Computed values

SiO2(101) (α-cristobalite, 4.9 single silanols/nm²), band of the Zn-O stretch of O bonded to Hf and Zn (mixed with the bend of OH bonded to Hf and Si; the lower in wavenumber of 2 such; one mode per cell) at the reacting site after the step Hf-O-H* + ZnEt2 → Hf-O-ZnEt* + C2H6 (earlier: HfCl4 binds at O-H and loses Cl as HCl, then H2O replaces the grafted group's Cl with OH, releasing HCl (three times)), 1.6 nm² supercell by PBEsol (remark: not checked against measurements; another conformer than in r2SCAN+rVV10; the product may have lower forms; less sure, as it couples to atoms that were held) → IIR per cell (E ⊥ surface) 71 km/mol